Calculated properties

Y<sub>2</sub>ScTe<sub>2</sub> [P4/mbm, tetragonal] / r²SCAN+rVV10 / occupation n_4d per Y atom 2.4 / centroid of the occupied Y 4d PDOS (E<sub>F</sub> = 0) -2.53 eV / occupation n_3d per Sc atom 1.9 / centroid of the occupied Sc 3d PDOS (E<sub>F</sub> = 0) -1.24 eV / occupation n_5s per Te atom 1.6 / centroid of the occupied Te 5s PDOS (E<sub>F</sub> = 0) -12.85 eV
Pd<sub>3</sub>Ga<sub>7</sub> [Im-3m, cubic] / r2SCAN / shear modulus of elasticity 46.9 GPa / elastic modulus (E) 123 GPa / negative ratio of transverse to axial strain 0.31 / density ρ 7.92 g/cc / bulk modulus (K) 108 GPa / elastic anisotropy index Aᵁ 0.18
CaBi<sub>3</sub>O<sub>4</sub>Br<sub>3</sub> [I4mm, tetragonal] / r²SCAN+rVV10 shifted to the HSE06 gap / calculated energy difference ΔE (absorption onset minus band gap) 0.40 eV / E<sub>onset</sub> (direct absorption, α = 10/μm) 3.86 eV / coefficient of direct absorption for 589 nm light 0.81 per μm / theoretical maximum power conversion efficiency of a 0.5 μm thick solar cell from direct absorption 16.2 %
Sr3Ce(CO3)3(PO4) [R3m] / r²SCAN+U / energy offset ΔE to the next same-spin valence band 2.04 eV / separation of the valence-band edges of the two spin channels 2.05 eV